Calculated properties

Calculations on TiF3(NH3)⁺ formation from gas-phase TiF4(NH3) (e⁻ + TiF4(NH3) → TiF3(NH3)⁺ + F + 2e⁻) with CCSD(T)//ωB97X-D3(BJ) (remark: not checked against measurements) yield a thermochemical threshold energy at 0 K of 12.70 eV.

With CCSD(T)//ωB97X-D3(BJ), we obtain for the gas-phase dissociative electron attachment e⁻ + BCl2(acac) → BCl(acac)⁻ + Cl (acac: acetylacetonato) (remark: not checked against measurements) a thermochemical threshold energy at 0 K of 2.91 eV.